{"compound": "Pd2InGa", "space_group": "#123", "method": "PBEsol", "E_form [eV/atom]": -0.57}
{"compound": "CaIrAl3", "space_group": "#107", "method": "PET-OMat-S (machine-learned potential)", "E_form [eV/atom]": -0.53}